Within RPBE against the same mixture relaxed again, Al2MoTiSi2 (space group No. 22) (compare: mixture) is found to have an energy in RPBE above the mixture of its competing phases of 95 meV per atom.
Experimentally, Mg2V2O7 (triclinic, P-1) has a density of 3.1 g/cm³ (observed density). α-magnesium pyrovanadate (space group No. 14) was studied in r2SCAN, where its density equals 3.39 g/cm³, its energy above competing phases equals -10 meV/atom and its cohesive energy equals 5.75 eV/atom.
As measured, CdTiO3 (phase not stated) has a band gap of 2.8 eV. Within HSE06, cadmium titanate (CdTiO3) (space group No. 161) is found to have a theoretical band gap of 4.1 eV.
Within r2SCAN, Ag3Ge2Si3P6 (space group No. 217) is found to have a volume of 19 Å³/atom.
Within HSE06, Ti3Sn2O8 (space group Pbam) is found to have a theoretical least direct gap of 2.59 eV.
Within r2SCAN, AgY5Lu6O18 (space group No. 2) is found to have a shear modulus of 59 GPa and a Young's modulus of 155 GPa.
Within r2SCAN+rVV10, the (01-18) face of Ba4O3 (space group No. 166) is found to have a work function of 2.6 eV.
A neutral O vacancy in YInO3 (space group P63cm) (O-rich) was studied in r2SCAN, where its formation energy equals 3.9 eV.
Within r2SCAN, V3TlO6 (space group No. 11) is found to have a bulk modulus of 48 GPa.
Cr7IrTa8O32 (space group P1) was studied in r2SCAN+U, where its shear modulus equals 110 GPa and its Young's modulus equals 287 GPa.
Within r2SCAN+rVV10, the (100) surface of LuScSb2 (space group I41/amd) is found to have a surface energy of 0.8 J/m2.
Within r2SCAN, Ti8Zn7LiN16 (space group No. 1) is found to have a volume of 12 Å³/atom.